Computed values

crystal & space group & functional & heat of formation [eV/atom] \\
\hline
BaSrZr$_2$S$_6$ (barium strontium zirconium sulfide) & P$\bar{6}$m2 & PBE & -1.77 \\